We ran PBE on the (10-10) facet of nickel monoaluminide (R-3m) (7.1 Å film) and found that its average nearest-neighbor distance ⟨d$_{NN}$⟩ is 2.384 Å, its geometric slab thickness excluding atomic radii is 5.433 Å and its shortest interatomic distance is 2.346 Å.
When the (001) surface of Ta3GeSi5 (C2) (6.6 Å film) is calculated with PBEsol, the average nearest-neighbor distance ⟨d$_{NN}$⟩ is 2.608 Å, the geometric slab thickness excluding atomic radii is 4.646 Å and the shortest interatomic distance is 2.549 Å.
We ran PBEsol on the (11-20) facet of ReRu (R-3m) (6.8 Å film) and found that its average nearest-neighbor distance ⟨d$_{NN}$⟩ is 2.563 Å, its geometric slab thickness excluding atomic radii is 5.124 Å and its shortest interatomic distance is 2.520 Å.
When the (010) surface of Cs2ZrPAs (Immm) (10.7 Å film) is calculated with PBE, the average nearest-neighbor distance ⟨d$_{NN}$⟩ is 2.946 Å, the geometric slab thickness excluding atomic radii is 9.229 Å and the shortest interatomic distance is 2.506 Å.
We ran LDA on the (010) facet of TiTaNbMo$_{3}$ (Cmm2) (4.5 Å film) and found that its average nearest-neighbor distance ⟨d$_{NN}$⟩ is 2.562 Å, its geometric slab thickness excluding atomic radii is 2.248 Å and its shortest interatomic distance is 2.437 Å.
When ordered Si$_{0.25}$Ge$_{0.75}$O$_{2}$ (P3) is calculated with PBE (remark: doubtful), the average nearest-neighbor distance ⟨d$_{NN}$⟩ is 1.710 Å, the unit-cell edge length c is 9.179 Å and the average nearest-neighbor distance around Ge (CN = 4) is 1.767 Å.
We ran PBE+D3(BJ) on a two-dimensional structure of InGaSeTe (R3m) (1 layer) and found that its average nearest-neighbor distance ⟨d$_{NN}$⟩ is 2.638 Å, its separation of the outermost nuclei along the surface normal is 5.241 Å and its lattice parameter along the a axis is 4.038 Å.
When the (11-20) facet of WSiC$_{2}$ (P3m1) (7.8 Å film) is calculated with PBE, the average nearest-neighbor distance ⟨d$_{NN}$⟩ is 1.902 Å, the geometric slab thickness excluding atomic radii is 6.418 Å and the shortest interatomic distance is 1.818 Å.
We ran PBE on a slab cut parallel to the (110) plane of CoNiAl$_{2}$ (about 10 Å thick, with Cu for the outermost Al) and found that its average nearest-neighbor distance ⟨d$_{NN}$⟩ is 2.438 Å, its separation of the outermost nuclei along the surface normal is 8.146 Å and its distance from a substituted site to the nearest host atom in the film is 2.489 Å.
When the (100) facet of AgBiSCl$_{2}$ (Cmcm) (6.0 Å film) is calculated with PBEsol, the average nearest-neighbor distance ⟨d$_{NN}$⟩ is 2.484 Å, the geometric slab thickness excluding atomic radii is 5.872 Å and the shortest interatomic distance is 2.385 Å.
We ran PBE on the (11-20) surface of MgZnO2 (P3m1) (8.2 Å film) and found that its average nearest-neighbor distance ⟨d$_{NN}$⟩ is 1.943 Å, its geometric slab thickness excluding atomic radii is 6.642 Å and its shortest interatomic distance is 1.884 Å.
When the (11-20) facet of FeNiCu (P3m1) (6.2 Å film) is calculated with PBEsol, the average nearest-neighbor distance ⟨d$_{NN}$⟩ is 2.395 Å, the geometric slab thickness excluding atomic radii is 4.908 Å and the shortest interatomic distance is 2.344 Å.